Simulation summary

Cr3Te4 in C2/m | DFT (r2SCAN) | density 6.31 g/cm³ | energy above competing phases -14 meV/atom | cohesive energy 3.25 eV/atom | states at Fermi level 0.32 per eV per atom
Ga2AlSbTe6 in C2/m | r²SCAN+rVV10 | density 5.31 g/cm³ | energy above competing phases 55 meV/atom | cohesive energy 3.06 eV/atom